First-principles data

According to RPBE on r2SCAN geometries, Ru-site Mg (Mg_Ru) in Ru₂Al₃ (I4/mmm) (remark: not checked against measurements) has a solution energy (against bulk Mg and bulk Ru) of 1.94 eV.
At the rev-vdW-DF2 on r2SCAN+rVV10 geometries level, one triplet O2 molecule in Ga₂O₃ in the amorphous state (at one cell's lowest site, centred 2.37 Å from the nearest atom of the undisturbed glass, closest contact O to O 2.39 Å) (remark: not checked against measurements; a learned potential made the glass; the search can miss sites where the gas takes an electron or reacts) shows a solution energy (from the free gas, negative if bound) of 0.79 eV.
At the PBEsol on rescaled r2SCAN geometries level, carbon trapped by the aluminum vacancy in Mo₃Al (Pm-3n) (C next to 6 Mo, including the vacancy's formation, C taken from CH4 with release of H2, removed Al referred to the pure element) (remark: not checked against measurements) shows a solution energy (without zero-point energy) of 5.54 eV and a solution energy (with zero-point energy from r2SCAN) of 4.94 eV.
At the optB86b-vdW on r2SCAN geometries level, Al-site W (W_Al) in platinum dialuminide (Fm-3m) (remark: not checked against measurements) shows a solution energy (against bulk W and bulk Al) of 2.72 eV.
According to RPBE on r2SCAN geometries, an interstitial Cd atom (Cdᵢ) in dinickel silicide (Pnma) (remark: not checked against measurements; the whole cell distorts, so it may depend on the cell's size; it pushes an atom of Ni off its site) has a solution energy (against bulk Cd) of 4.81 eV.
At the r2SCAN+rVV10 level, one Kr atom in HfAl₂O₅ in the amorphous state (at one cell's lowest site, centred 0.64 Å from the nearest atom of the undisturbed glass, closest contact Kr to Al 2.62 Å) (remark: not checked against measurements; a learned potential made the glass; bonds of the glass change) shows a solution energy (from the free gas, negative if bound) of 1.73 eV and a zero-point correction to the solution energy of 0.03 eV.
At the RPBE on rescaled r2SCAN geometries level, an interstitial N atom (Nᵢ) in titanium diboride (P6/mmm) (most stable site, N taken from NH3 with release of H2) (remark: not checked against measurements) shows a solution energy (without zero-point energy) of 5.70 eV and a solution energy (with zero-point energy from r2SCAN) of 5.33 eV.
At the r2SCAN level, Rh on Ta's site in Ta4N5 (I4/m) (remark: not checked against measurements) shows a solution energy (against bulk Rh and bulk Ta) of 4.31 eV.